Computed values

CaCo4Ge6 (space group I-42m) was studied in DFT-r2SCAN, where its perceptual lightness L* equals 78, its colour parameter a* equals -3, its CIELAB b* equals 3 and its CIE 1976 a,b chroma equals 4.

Ca3YZr2As6 (space group C2/m) was studied in DFT-r2SCAN, where its perceptual lightness L* equals 70, its colour parameter a* equals -3, its CIELAB b* equals 17 and its CIE 1976 a,b chroma equals 17.

MgHf3Pd12 (space group P4/mmm) was studied in DFT-r2SCAN, where its perceptual lightness L* equals 82, its colour parameter a* equals -2, its CIELAB b* equals -3 and its CIE 1976 a,b chroma equals 4.

Within DFT-r2SCAN, Mn3PdN antiperovskite is found to have a perceptual lightness L* of 73, a colour parameter a* of -1, a CIELAB b* of 5 and a CIE 1976 a,b chroma of 5.

Within DFT-r2SCAN, La2ZnSn (space group P4/mmm) is found to have a perceptual lightness L* of 80, a colour parameter a* of 3, a CIELAB b* of 4 and a CIE 1976 a,b chroma of 4.

HfTa2Ga2 (space group P4/mbm) was studied in DFT-r2SCAN, where its perceptual lightness L* equals 72, its colour parameter a* equals 1, its CIELAB b* equals 0.00 and its CIE 1976 a,b chroma equals 1.

Pd5ZnSb (space group P4/mmm) was studied in DFT-r2SCAN, where its perceptual lightness L* equals 84, its colour parameter a* equals -1, its CIELAB b* equals 3 and its CIE 1976 a,b chroma equals 4.

LaAuGa3 (space group Cmcm) was studied in DFT-r2SCAN, where its perceptual lightness L* equals 80, its colour parameter a* equals 1, its CIELAB b* equals 2 and its CIE 1976 a,b chroma equals 3.

CuNiTe2 (space group P-4m2) was studied in r2SCAN+rVV10, where its perceptual lightness L* equals 70, its colour parameter a* equals 18, its CIELAB b* equals 5 and its CIE 1976 a,b chroma equals 19.

Within r2SCAN+rVV10, La6GeAs3P2 (space group C2/m) is found to have a perceptual lightness L* of 62, a colour parameter a* of 1, a CIELAB b* of 3 and a CIE 1976 a,b chroma of 3.

ZnInGa2 (space group P21/m) was studied in DFT-r2SCAN, where its perceptual lightness L* equals 94, its colour parameter a* equals -1, its CIELAB b* equals -1 and its CIE 1976 a,b chroma equals 1.

La3Ni7Zn2 (space group R-3m) was studied in DFT-r2SCAN, where its perceptual lightness L* equals 79, its colour parameter a* equals 3, its CIELAB b* equals 1 and its CIE 1976 a,b chroma equals 3.